Calculated properties

We ran HSE on an In atom occupying a Zr lattice site (InZr) in monoclinic ZrSi$_{2}$ [C2/c] (substitution level 1/10) and found that its near-Fermi-level density of states (DOS, window half-width ≈ 0.4 eV) is 0.246 states/eV per atom.
We ran HSE12 on a P atom occupying a N lattice site (PN) in tetragonal La$_{2}$ZnN$_{2}$ [I4/mmm] (substitution level 1/10) and found that its near-Fermi-level density of states (DOS, window half-width ≈ 0.4 eV) is 0.231 states/eV per atom.
When neutral interstitial N (N$_{\mathrm{i}}$) in hexagonal Ru$_{5}$Rh [P$\bar{6}$m2] (54-atom host supercell) is calculated with N12, the near-Fermi-level density of states (DOS, window half-width ≈ 0.4 eV) is 0.951 states/eV per atom.
When a neutral vacancy on the Sn sublattice (VSn) (next to 2 Cu and 6 Ni) in rhombohedral AgCuNiSn [R$\bar{3}$m] (32-atom host supercell) is calculated with LDA, the near-Fermi-level density of states (DOS, window half-width ≈ 0.4 eV) is 0.443 states/eV per atom.
We ran TM on rhombohedral La$_{8}$P$_{3}$NTe$_{4}$ [R$\bar{3}$m] and found that its near-Fermi-level density of states (DOS, window half-width ≈ 0.4 eV) is 0.402 states/eV per atom.
When Co substituting for Mo in Mo2C [P-31m] (1 in 18) is calculated with r²SCAN, the near-Fermi-level density of states (DOS, window half-width ≈ 0.4 eV) is 0.624 states/eV per atom.
When a neutral Bi vacancy in Sc5Bi4Te [I4/m] (30-atom cell) is calculated with r²SCAN, the near-Fermi-level density of states (DOS, window half-width ≈ 0.4 eV) is 0.444 states/eV per atom.
When a Sn atom occupying a Bi lattice site (SnBi) in cubic Zr$_{4}$Bi$_{3}$ [I$\bar{4}$3d] (substitution level 1/12) is calculated with LDA, the near-Fermi-level density of states (DOS, window half-width ≈ 0.4 eV) is 0.815 states/eV per atom.
When Ca5Cu2In [Fmmm] is calculated with HSE, the near-Fermi-level density of states (DOS, window half-width ≈ 0.4 eV) is 0.518 states/eV per atom.
We ran r²SCAN on the (0001) facet of rhombohedral Ni$_{2}$Se$_{3}$ [R$\bar{3}$c] (d$_{slab}$ = 10.4 Å) and found that its near-Fermi-level density of states (DOS, window half-width ≈ 0.4 eV) is 0.615 states/eV per atom.
We ran HSE on HfNb4MoN6 [R3] and found that its near-Fermi-level density of states (DOS, window half-width ≈ 0.4 eV) is 0.125 states/eV per atom.
When monoclinic Pd$_{8}$TeSe [C2] is calculated with GGA-PBEsol, the near-Fermi-level density of states (DOS, window half-width ≈ 0.4 eV) is 0.745 states/eV per atom.
When monoclinic Ta$_{2}$W$_{3}$S$_{8}$Se$_{2}$ [Cm] is calculated with rVV10, the near-Fermi-level density of states (DOS, window half-width ≈ 0.4 eV) is 0.277 states/eV per atom.
When a Fe atom occupying a Co lattice site (FeCo) (9-fold site) in tetragonal Co$_{5}$Sn$_{7}$ [I4mm] (substitution level 1/15) is calculated with r2SCAN+rVV10, the near-Fermi-level density of states (DOS, window half-width ≈ 0.4 eV) is 0.592 states/eV per atom.
We ran GAM on tetragonal La$_{2}$NiAu$_{3}$Ge$_{4}$ [P$\bar{4}$m2] and found that its near-Fermi-level density of states (DOS, window half-width ≈ 0.4 eV) is 0.545 states/eV per atom.
We ran HISS on orthorhombic Nb$_{13}$Au$_{3}$ [Pmmm] and found that its near-Fermi-level density of states (DOS, window half-width ≈ 0.4 eV) is 0.813 states/eV per atom.
When a Ga atom occupying a Ge lattice site (GaGe) in cubic IrGe$_{2}$ [Fm$\bar{3}$m] (substitution level 1/16) is calculated with HSE, the near-Fermi-level density of states (DOS, window half-width ≈ 0.4 eV) is 0.374 states/eV per atom.
When a Ga atom occupying a Ge lattice site (GaGe) (site 4 of 4) in tetragonal Sn$_{5}$Ge$_{7}$ [P$\bar{4}$m2] (substitution level 1/14) is calculated with optB88-vdW, the near-Fermi-level density of states (DOS, window half-width ≈ 0.4 eV) is 0.183 states/eV per atom.
When Se substituting for S (next to 4 Ni) in CoNi5S8 [F-43m] (12.5% Se) is calculated with HSE, the near-Fermi-level density of states (DOS, window half-width ≈ 0.4 eV) is 0.309 states/eV per atom.
We ran vdW-DF-cx on Nb substituting for Pb in PbO2 [Pnma] (1 in 8) and found that its near-Fermi-level density of states (DOS, window half-width ≈ 0.4 eV) is 0.095 states/eV per atom.
We ran GGA-PBEsol on V5Ga2Si [Fmmm] and found that its near-Fermi-level density of states (DOS, window half-width ≈ 0.4 eV) is 0.616 states/eV per atom.
When In substituting for Hg in Cu2HgSnSTe3 [Cm] (1 in 4) is calculated with r2SCAN+SOC, the near-Fermi-level density of states (DOS, window half-width ≈ 0.4 eV) is 0.200 states/eV per atom.
We ran GGA-PBEsol on a Ge atom occupying a Co lattice site (GeCo) in trigonal Co$_{2}$AlSi$_{2}$ [P$\bar{3}$m1] (substitution level 1/12) and found that its near-Fermi-level density of states (DOS, window half-width ≈ 0.4 eV) is 0.251 states/eV per atom.
When an O atom occupying a N lattice site (ON) (site 3 of 4) in monoclinic Hf$_{5}$Zr$_{2}$C$_{3}$N$_{4}$ [Cm] (substitution level 1/12) is calculated with GGA-PBEsol, the near-Fermi-level density of states (DOS, window half-width ≈ 0.4 eV) is 0.245 states/eV per atom.
We ran rev-vdW-DF2 on Y substituting for La (site 1 of 3) in La5Ru2Ga [Fmmm] (1 in 20) and found that its near-Fermi-level density of states (DOS, window half-width ≈ 0.4 eV) is 0.869 states/eV per atom.
We ran r2SCAN+SOC on a P atom occupying a Se lattice site (PSe) in monoclinic Y$_{4}$CSeS$_{2}$ [P2/m] (P doping level: 16.7%) and found that its near-Fermi-level density of states (DOS, window half-width ≈ 0.4 eV) is 0.271 states/eV per atom.
When Ni substituting for Pd (site 2 of 2) in CoPd3 [I4/mmm] (1 in 24) is calculated with GGA-PBEsol, the near-Fermi-level density of states (DOS, window half-width ≈ 0.4 eV) is 1.285 states/eV per atom, the electron spin polarization in an energy window around E$_{F}$ is -53.45 %, the total spin moment m$_{s}$ of the cell is 23.44 Bohr magnetons and the largest single-site spin moment (m$_{max}$) is 2.076 Bohr magnetons.
When Ga substituting for Al in Ba2ZnAl [R3m] (1 in 7) is calculated with HSE, the near-Fermi-level density of states (DOS, window half-width ≈ 0.4 eV) is 0.859 states/eV per atom.
When an O atom occupying a S lattice site (OS) (6-fold site) in trigonal Nb$_{6}$SnS$_{8}$ [P$\bar{3}$] (substitution level 1/16) is calculated with optB86b-vdW, the near-Fermi-level density of states (DOS, window half-width ≈ 0.4 eV) is 0.364 states/eV per atom.
When orthorhombic Pd$_{4}$Pt$_{2}$Ge$_{3}$ [Amm2] is calculated with LDA (VWN), the near-Fermi-level density of states (DOS, window half-width ≈ 0.4 eV) is 0.244 states/eV per atom.
When a Pd atom occupying a Pt lattice site (PdPt) (next to 6 Te) in mitrofanovite Pt$_{3}$Te$_{4}$ (Pd doping level: 16.7%) is calculated with BEEF-vdW, the near-Fermi-level density of states (DOS, window half-width ≈ 0.4 eV) is 0.352 states/eV per atom.
We ran GGA-PBEsol on Fe3Pd4Ni [I4/mmm] and found that its near-Fermi-level density of states (DOS, window half-width ≈ 0.4 eV) is 0.855 states/eV per atom, its electron spin polarization in an energy window around E$_{F}$ is -58.22 % and its largest single-site spin moment (m$_{max}$) is 3.168 Bohr magnetons.